Calculated properties

Si-O bond cleavage of cluster Si(CF₃)(OH)₂-OSiH₃ (modelling a low-k film or a silane monolayer) by aqueous HF, associative pathway, 3 additional explicit waters, etchant concentration 1 mol/L
functional: ωB97M-V/SMD//B3LYP-D4
remark: this method missed its lab check; in ωB97M-V/SMD it lies below a neighboring minimum, so is no barrier from that side
Gibbs energy of the second transition state relative to the separated reactants (H transfer, 25 °C): 25.3 kJ/mol
Gibbs energy of the third transition state relative to the separated reactants (Si-O breaks, 25 °C): 22.9 kJ/mol

thermal ALD of Ir on Ir(211) from Ir(CH2CHCHCH2)Cp, then O₂, then H₂, doses: 10 Pa for 2 s then 100 Pa for 10 s then 100 Pa for 10 s, with 5 s purges
functional: a mean-field microkinetic model on optB88-vdW//rev-vdW-DF2 (worse than guessing on published processes)
remark: this model missed its lab check; every site acts as a step edge in the model; the precursor already loosens a ligand as it lands; the model has no sink for the precursor's carbon, so any that stays limits growth; self-limited growth; the outcome rests on a by-product's vapour pressure, which is very unsure
net Ir growth per cycle (400 °C): 9.8 atoms/nm²

amorphous indium gallium zinc oxide with an atomic ratio of In:Ga:Zn = 3:2:1, nearest metal to an H on metal at an O vacancy holding one H (charge -1; with two electrons trapped on metals)
functional: HSE06 ΔSCF on r2SCAN geometries
remark: not checked against measurements; a learned potential made the glass; without the cell's charged background, about 0.2 eV higher per unit of positive charge; most sites may ionize in a larger cell; some sites include a lasting rearrangement of the glass; most sites are probably less stable than at charge +1
core-level Ga 2p binding-energy shift (relative to its element's mean in the defect-free film, mean over 15 sites where that is Ga): -0.07 eV
core-level Ga 2p binding-energy shift (relative to its element's mean in the defect-free film, lowest of 15 sites where that is Ga): -0.51 eV
core-level Ga 2p binding-energy shift (relative to its element's mean in the defect-free film, highest of 15 sites where that is Ga): 0.64 eV
core-level Ga 2p binding-energy shift (relative to its element's mean in the defect-free film, mean over the 7 sites where it's bonded to 3 O and 1 H): 0.03 eV
core-level Ga 2p binding-energy shift (relative to its element's mean in the defect-free film, mean over the 8 sites where it's bonded to 4 O and 1 H): -0.16 eV
core-level In 3d binding-energy shift (relative to its element's mean in the defect-free film, mean over 12 sites where that is In): -0.15 eV

decomposition of chemisorbed or physisorbed SiF₂N(CH₃)₂ to surface-bound SiFN(CH₃)₂ and F on Si/Ti-terminated Ti₅Si₃(0001)
functional: rev-vdW-DF2
remark: this method missed its lab check; the program warned about an electronic state; the barrier may be too low, as DFT didn't follow the whole path
activation barrier from the adsorbed reactant: 0.55 eV

α-Al₂O₃ (R3̄c), (Si_{Al}–Ga_{Al}) defect complex, charge +1, atom: O with 1 Si at 1.75 Å, 2 Al at 1.90 to 2.00 Å and 1 Ga at 2.18 Å, 1.8 Å from the defect
functional: r2SCAN ΔSCF
remark: such values missed their lab check
core-level O 1s binding-energy shift (relative to the perfect crystal): 0.68 eV
initial-state part of the O 1s shift (relative to the perfect crystal): 0.88 eV
final-state (screening) part of the O 1s shift (relative to the perfect crystal): -0.20 eV

o-HfO₂ (Pca2₁), (V_{O}–Sr_{Hf}) defect complex, lowest-energy configuration for each charge state
functional: DD-r2SCAN
remark: not checked against measurements
lowest principal value of the elastic dipole (positive if it expands the crystal) (charge 0): 9.6 eV
middle principal value of the elastic dipole (positive if it expands the crystal) (charge 0): 12.1 eV
highest principal value of the elastic dipole (positive if it expands the crystal) (charge 0): 16.5 eV

ZrO₂ in the polar orthorhombic Pca2_1 structure with N substituted on 1.56% and Cl on 1.56% of the anion sites, stress-free Zr₃₂O₆₂NCl supercell, uniform polarization switching with interchange of the polar and nonpolar layers
functional: r2SCAN
remark: not checked against measurements; another path to the same state is lower
switching barrier: 69.8 meV per formula unit

am-Ga₂O₃, O atom (bonded to 3 Ga; 2.77 Å from the defect) at an O vacancy with one H 2.1 Å away (charge -1; as H on metal; the missing O was bonded to 3 Ga; the metals nearest to the vacant site are Ga at 1.4 Å, Ga at 1.6 Å, Ga at 2.2 Å, Ga at 3.2 Å and Ga at 3.6 Å)
functional: r2SCAN
remark: such values missed their lab check; a learned potential made the glass; metals trap two of the electrons; the sign means little, as η is near 1
quadrupole coupling C_Q of ¹⁷O: 5.60 MHz
field-gradient asymmetry η: 0.99

gaseous FeCpH(CO), name: carbonyl(cyclopentadienyl)hydridoiron
functional: CCSD(T)//ωB97X-D3(BJ)
remark: not checked against measurements
vertical ionization energy: 7.86 eV
adiabatic ionization energy (the cation is rearranged): 7.26 eV

InGaZnO₄ (P2/m), (V_{Zn}–Al_{Ga}) defect complex, cation-ordered structure, total magnetic moment 0 μB for q = 0 and 1 μB for q = -1, metastable configuration at q = 0
functional: r2SCAN
remark: one charge is never the lowest (negative U); may be a broken-symmetry spin state
mass-weighted displacement ΔQ between the charge states (0/-1): 0.86 amu^½ Å
largest displacement of an atom between the charge states (0/-1): 0.05 Å

3C-SiC, Cu_{Si}, 3C polytype, charge -1, spin 1, about C3v symmetry, nucleus: C with 3 Si at 1.82 Å and 1 Cu at 1.99 Å, 1.99 Å from the atom with the most spin
functional: r2SCAN on HSE06 geometries
net spin on the atom (in its Voronoi cell): 0.040 electrons

α-quartz SiO₂ (P3₂21), P_{O}, charge +1, C1 symmetry, atom: the defect's P, with 2 Si as neighbours
functional: r2SCAN
remark: the ground state's spin is unsure
on-site force constant (stiffest axis, with all other atoms held): 21.0 eV/Å²
on-site force constant (middle axis, with all other atoms held): 9.13 eV/Å²
on-site force constant (softest axis, with all other atoms held): 2.29 eV/Å²